First-principles data

Ca4SSe3 (Cmmm), (001) biaxial strain, ε = -2.4% by PET-OMAD-S (machine-learned potential) => strain energy 10.01 meV per atom, mean biaxial stress (tension positive) -2.817 GPa
GaAl2BP4 (R3m), +2.4% biaxial strain parallel to (0001), zero out-of-plane strain by GFN1-xTB (tight binding) => strain energy 12.90 meV per atom, mean biaxial stress (tension positive) 4.189 GPa